DFT results

Compound	Symmetry	Case	Theory	LDA equilibrium volume [Å3/atom]	E_form calculated within the LDA [eV/atom]	Highest LDA on-site magnetic moment [μ_B]
tetragonal Ni₆AlSn	P4/mmm	compare: elements	LDA	11.29	-0.338	0.00
rhombohedral UNbC₂	R3̄m	compare: elements	LDA	12.33	-0.442	0.00